Calculated properties

compound, space group, case, experimental value, theory, remark, formation energy from the elements [eV per atom]
As2Mn3, C2/m, -, -, PBE, doubtful: it includes the strain energy of another functional's geometry, -0.14
Si3GeO8, C2/m, -, -, LDA, -, -2.84
CVW, Pmn2_1, -, -, PET-OMAD-S (machine-learned potential), -, -0.36
yttrium oxide, R-3c, -, Y2O3 (Ia-3): formation enthalpy = -1905.3 kJ/mol (298 K), PBEsol, -, -3.60
Ca2TiRuO6, P4/mmm, -, -, LDA, -, -2.79
O4RuTa, Pmmm, -, -, LAK, doubtful: it includes the strain energy of another functional's geometry, -2.25
HfSe2SnTe2, Pm, -, -, LDA, -, -0.62
PbCdSSe, R3m, -, -, BLYP, doubtful: it includes the strain energy of another functional's geometry, -0.60
tantalum nitride, P-6m2, -, TaN (phase not stated): formation enthalpy = -243.3 kJ/mol (298 K), r2SCAN, doubtful: it includes the strain energy of another functional's geometry, -1.33
CN2Ti3, Immm, -, -, WC, doubtful: it includes the strain energy of another functional's geometry, -1.80
bismuth sulfide, R-3m, "isolated sheet, 1-layer", -, PBE+D3(BJ), -, -0.42
FeTa3, Fm-3m, -, -, PET-OMat-S (machine-learned potential), -, 0.02
HfWV2O8, Pmmm, -, -, PBE, doubtful: it includes the strain energy of another functional's geometry, -2.42
NbO8Ti2V, C222, -, -, PBEsol, -, -2.86
AsGaIn4PSb3, Cm, -, -, r2SCAN+rVV10, doubtful: it includes the strain energy of another functional's geometry, -0.24
Ag3Zn, P6_3/mmc, -, -, PET-OMAD-S (machine-learned potential), -, -0.04